compound & symmetry & system & functional & remark & result \\
\hline
MgO & Fm-3m & Zn migration by the interstitial mechanism, rock-salt, charge +2 & r²SCAN & - & migration barrier for 3D diffusion 0.83 eV \\
3C-carborundum & - & Zr interstitial migration, +4 charge state & HSE06 & In r2SCAN a form with the displaced host atom further from the guest, or the host further rearranged, lies up to 0.5 eV below the lowest compact form; this method missed its lab check & activation energy for 3D migration 2.85 eV \\
monoclinic zirconium(IV) oxide & - & Ar interstitial migration, neutral & RPA+ on HSE06's orbitals & this method missed its lab check & migration energy within the (1 0 0) plane 2.47 eV \\
La3Si2O8Cl & C2/c & Cl migration by the interstitial mechanism, charge: -1, path: the easiest & HSE06 on a learned potential's paths & - & migration energy ΔE$_{m}$ 0.15 eV \\
zinc-blende ZnSe & - & vacancy-assisted diffusion of substitutional Al on Zn sites, -1 charge state & HSE06 & this method missed its lab check & activation energy for 3D migration 1.53 eV \\
zinc-blende ZnS & - & Hf interstitial migration, +4 charge state & r²SCAN & In r2SCAN a form with the displaced host atom further from the guest, or the host further rearranged, lies up to 0.3 eV below the lowest compact form; this method missed its lab check & activation energy for 3D migration 0.89 eV \\
CaF2 & Fm-3m & Ni migration by the interstitial mechanism, fluorite-type, charge 0 & r²SCAN & - & migration barrier for 3D diffusion 0.64 eV \\
C & Fd-3m & H migration by the interstitial mechanism, diamond-cubic, charge +1 & r²SCAN & - & migration barrier for 3D diffusion 0.21 eV \\
wurtzite beryllium monoxide & - & N interstitial migration, -1 charge state & r²SCAN & - & migration barrier for 3D diffusion 1.69 eV \\
rhombohedral lanthanum aluminium oxide & - & Sn interstitial migration, +4 charge state & r²SCAN & In r2SCAN a form with the displaced host atom further from the guest, or the host further rearranged, lies up to 0.5 eV below the lowest compact form & migration barrier for 3D diffusion 2.80 eV \\
zinc-blende gallium monoarsenide & - & Sb interstitial migration, +1 charge state & HSE06 & - & activation energy for 3D migration 0.91 eV \\
rutile titanium(IV) oxide & - & Pd interstitial migration, +2 charge state & HSE06 & - & ΔE$_{m}$ ([0 0 1] direction) 0.86 eV \\
θ-aluminum(III) oxide & - & K interstitial migration, +1 charge state & r²SCAN & this method missed its lab check & barrier height for migration in the [0 1 0] direction 0.74 eV \\
garnet Y$_{3}$Al$_{5}$O$_{12}$ & - & Cr interstitial migration, +3 charge state, unpaired electrons: 3 & r²SCAN & - & migration barrier for 3D diffusion 1.42 eV \\
wurtzite zinc monoxide & - & Mo interstitial migration, +3 charge state, unpaired electrons: 3 & r²SCAN & In r2SCAN a form with the displaced host atom further from the guest, or the host further rearranged, lies up to 0.2 eV below the lowest compact form; this method missed its lab check & migration energy within the (0 0 1) plane 0.97 eV \\
zinc-blende boron nitride & - & Fe interstitial migration, neutral, unpaired electrons: 2 & r²SCAN & - & migration barrier for 3D diffusion 1.19 eV \\
zinc-blende cadmium(II) telluride & - & As interstitial migration, -1 charge state & r²SCAN & - & migration barrier for 3D diffusion 0.53 eV \\
InGaAs2 & P-4m2 & Mn migration by the interstitial mechanism, ordered zinc-blende, charge +2, unpaired electrons: 5 & r²SCAN & - & migration barrier within the (0 0 1) plane 0.73 eV; upper bound on the 3D migration barrier 0.88 eV \\
YOF & - & Si migration by the vacancy mechanism, rhombohedral, on Y's site, paired with a vacancy of Y, charge -2 & RPA+ on HSE06's orbitals & this method missed its lab check & migration energy within the (0 0 1) plane 3.12 eV \\
hexagonal lanthanum sesquioxide & - & N interstitial migration, -3 charge state & HSE06 & this method missed its lab check & migration energy within the (0 0 1) plane 1.00 eV \\
bixbyite diindium trioxide & - & vacancy-assisted diffusion of substitutional Ti on In sites, -2 charge state & RPA+ on HSE06's orbitals & The lowest form's or the saddle's largest moves, in the smaller cell and then in HSE06, add up to over 0.8 Å, so HSE06's value is less sure; r2SCAN's value in the smaller cell, where this and the later corrections are taken, differs from the larger cell's by 0.25 eV; this method missed its lab check & activation energy for 3D migration 2.68 eV \\
β-trisilicon tetranitride & - & Zn interstitial migration, neutral & HSE06 & this method missed its lab check & barrier height for migration in the [0 0 1] direction 0.02 eV \\
ScHfN$_{2}$ & R-3m & N interstitial migration, path: the easiest & r2SCAN on a learned potential's paths & - & migration energy ΔE$_{m}$ 1.07 eV \\
SnO & P4/nmm & Cr migration by the interstitial mechanism, tetragonal, charge +1, unpaired electrons: 3 & r²SCAN & If the spin changes on the way, to 5 unpaired electrons, the barrier in r2SCAN could be as low as 1.24 eV; If the spin changes on the way, to 5 unpaired electrons, the barrier in HSE06 could be as low as 1.06 eV & migration barrier within the (0 0 1) plane 1.86 eV \\